Compound  Space group  Functional  Remark  Result  measured
Fm-3m CsF(110) on Pnma SnSe(100)  -  r²SCAN+rVV10 with HSE06 band edges  -  valence offset (film less substrate) -3.67 eV; conduction offset (film less substrate) 2.69 eV  -
ZnPdF6 (01-12) (R-3) with a Ga2O3 (01-12) (R-3c) overlayer  -  r²SCAN+rVV10  -  work of separation 1.03 J/m²; shortest distance across 1.87 Å; interface dipole -2.09 eV  -
V (110) (Im-3m)/AlN (0001)A (P63mc), fit 3  -  r²SCAN+rVV10 with HSE06 band edges  this method failed a lab check: a barrier's change between two metals on one substrate  electron barrier 3.01 eV; hole barrier 2.64 eV  -
KBeAs  No. 194  r²SCAN  -  net magnetic moment 0.00 μB/atom  -
Y2Ti2Cu2O  I4/mmm  r²SCAN  -  shear modulus 55 GPa; Young's modulus 142 GPa  -
InTe (111) (Fm-3m)/GaP (110) (F-43m)  -  r²SCAN+rVV10 with HSE06 band edges  this method failed a lab check: a barrier's change between two metals on one substrate  electron barrier 1.12 eV; hole barrier 1.09 eV  -
δ-TaN  No. 225  r²SCAN  -  formation energy -0.96 eV/atom  TaN (phase not stated): formation enthalpy -58.2 kcal/mol (298 K)
Cd4OS3  No. 121  r²SCAN+rVV10  -  shear modulus 15 GPa; Young's modulus 43 GPa  -
HoPtAl  No. 62  r²SCAN  -  formation energy -1.27 eV/atom  -
LiI (100) (Fm-3m)/SrS2 (112) (I4/mcm) interface, fit 3  -  r²SCAN+rVV10 with HSE06 band edges  -  valence offset (film less substrate) -1.10 eV; conduction offset (film less substrate) 1.49 eV  -
CdP2 (010) (Pna21) with a CaTe (100) (Fm-3m) overlayer  -  r²SCAN+rVV10  -  work of separation 0.498 J/m²; shortest distance across 2.77 Å; interface dipole -0.598 eV  -
K4InBr4Cl  I4/m  HSE  -  theoretical band gap 3.86 eV  -
ZnS (110) (F-43m) with a TiN (100) (Fm-3m) overlayer  -  r²SCAN+rVV10  -  shortest distance across 2.64 Å; interface dipole -1.19 eV  -
hexagonal Y2O3  No. 164  G₀W₀@r²SCAN (with r²SCAN's spin-orbit coupling added)  -  theoretical least direct gap by G0W0 with spin-orbit coupling 6.51 eV; theoretical excess of the least direct gap over the band gap by G0W0 with spin-orbit coupling 0.18 eV  -
FeMg/amorphous SiO2  -  r²SCAN  a learned potential made the glass  effective work function 3.39 eV; work function of the parted electrode 3.42 eV; unrelaxed work of separation 1.34 J/m²  -
BaNb4O11  No. 182  r²SCAN  -  theoretical least direct gap 3.33 eV  -
Na2S (110) (Fm-3m)/SnSe (100) (Pnma) interface, fit 2  -  r²SCAN+rVV10 with HSE06 band edges  -  valence offset (film less substrate) -1.77 eV; conduction offset (film less substrate) 0.837 eV  -
RbF (100) (Fm-3m)/PbTiO3 (100) (P4mm) interface  -  r²SCAN+rVV10 with HSE06 band edges  -  valence offset (film less substrate) -3.64 eV; conduction offset (film less substrate) 1.24 eV  -
I-42d CuAlS2(110) on F-43m CdTe(110)  -  r²SCAN+rVV10  -  work of separation 0.315 J/m²; shortest distance across 2.58 Å; interface dipole 0.386 eV  -
TiO2(B)  No. 12  r²SCAN  -  formation energy -3.33 eV/atom  TiO2 (phase not stated): formation enthalpy -218 kcal/mol (298 K)
KHoS2 (10-14) (R-3m) with a BeO (10-10) (P63mc) overlayer  -  r²SCAN+rVV10  -  work of separation 1.17 J/m²; shortest distance across 2.28 Å; interface dipole 0.797 eV  -
CdIn3GeN5  C2221  derived from HSE06 and from an estimate of the branch point (r²SCAN)  -  shifted height of the branch point above the conduction-band bottom 0.76 eV  -
Zr(0001) on YF3(010) (β-YF3 structure)  -  r²SCAN+rVV10 with HSE06 band edges  -  electron barrier 3.00 eV  -
junction between Ca0.5Sr0.5SnO3 and Pb0.5Ba0.5ZrO3 on a (001) Sr0.5Pb0.5Hf0.5Sn0.5O3 substrate  -  a dielectric-dependent hybrid with spin–orbit coupling  this method failed a lab check: barrier for electrons  electron barrier from the first layer into the second 1.18 eV  -